Computed values

Task: estimate the HSE result for near-interface Mg_In in an a-HfO2/a-In2O3 stack (distance from interface 1 into the amorphous In2O3: 3.0 Å) (remark: one site in one model; shallow levels aren't counted; includes a wider rearrangement of the stack).
Answer: stable charge state at the VBM of amorphous In2O3 1 e and q(EF = E_CBM), a-In2O3 -1 e